* GaAlSeS (space group P3m1), neutral sulfur self-interstitial, 36 atoms per supercell: r²SCAN+D3(BJ) calculated widest gap near the Fermi level 1.355 eV, calculated gap between filled and empty levels 1.355 eV
* β-MoGe2 (space group I4/mmm), germanium-site sodium, sublattice concentration 1/18: DFT-PBEsol substitution energy 2.30 eV
* Ca2Ni2Ga3 (space group C2/m), (100) surface, 13.4 Å film: MACE-MPA-0 (machine-learned potential) surface energy 0.85 J/m2
* SrRu2Ge2 (space group I4/mmm), (100) facet, slab thickness = 4.3 Å: PET-OMat-S (machine-learned potential) surface energy 1.43 J/m2
* PbSn3Se4 (space group Cmmm): DFT-r2SCAN shear modulus (Hill average) 30.42 GPa, Young's modulus (Hill average) 76.48 GPa, Poisson's ratio (Hill average) 0.257, longitudinal speed of sound in a polycrystal 3.764 km/s, transverse speed of sound in a polycrystal 2.153 km/s, elastic Debye temperature 235.1 K
* Ir5Pd (space group P-3m1): DFT-r2SCAN lattice constant a 2.728 Å, lattice constant c 13.38 Å, density 20.55 g/cm³, mean distance to the nearest neighbour 2.707 Å, shortest distance between two atoms 2.697 Å
* VCuAl, (001) film, about 8 Å thick, with Au for the outermost Cu: DFT-r2SCAN work function 4.93 eV
* NaZr2VF11 (space group C2/m), fluorine-site chlorine (site 4 of 5), sublattice concentration 1/22: DFT-PBEsol substitution energy 2.60 eV
* stannite-type Cu2ZnSnS4, tin-site scandium, sublattice concentration 1/5: DFT-r2SCAN substitution energy -3.28 eV
* YFeF6 (space group Fm-3m): DFT-PBEsol (remark: doubtful) mean electron effective mass 4.14 m_e
* LiCa2NSe (space group P4/mmm): DFT-r2SCAN lattice constant a 4.795 Å, lattice constant c 4.009 Å
* Rb2ZrBr6 (space group I4/m), neutral bromine vacancy (5-fold site), 36-atom supercell, referenced to the pure elements: SevenNet-0 (machine-learned potential) formation energy 1.78 eV